HSE06 gives an O vacancy near the interface of nitrided SiO2 on 4H-SiC(11-20) (2-coordinated site (all Si) in amorphous SiO2, 0.6 Å away from interface 1) (remark: one site in one model; one charge is only metastable; the defect moves or rebonds away from this site; this method missed its lab check) a thermodynamic transition level ε(0/-2) relative to the 4H-SiC valence band maximum of 4.08 eV, an EC − ε(0/-2) of 4H-SiC of -0.94 eV, a thermodynamic charge-state transition energy (0/-2) measured from the valence band top of amorphous SiO2 of 6.62 eV, an E_CBM(a-SiO2) − ε(0/-2) of 0.86 eV, a thermodynamic transition level ε(-1/-2) relative to the 4H-SiC valence band maximum of 3.36 eV and an EC − ε(-1/-2) of 4H-SiC of -0.23 eV.